First-principles data

formula & case & method & remark & areal density of contacts from the film's N to the electrode's Ru [per nm²] & shortest length of contacts from the film's N to the electrode's Ru [Å] & mean length of contacts from the film's N to the electrode's Ru [Å] & areal density of contacts from the film's Sc to the electrode's Ru [per nm²] & shortest length of contacts from the film's Sc to the electrode's Ru [Å] & mean length of contacts from the film's Sc to the electrode's Ru [Å] \\
\hline
a shorted capacitor of wurtzite Al0.67Sc0.33N (0001) on Mo(110) and under Ru(0001) & 8 cation planes thick, ordered alloy with zigzag chains of the rarer cation, bcc Mo and hcp Ru strained to fit the film, abrupt single-domain model, polarized away from the top interface, at the interface that the polarization points away from & r2SCAN+rVV10 & not checked against measurements & 14.5 & 2.07 & 2.22 & 14.5 & 2.67 & 3.20 \\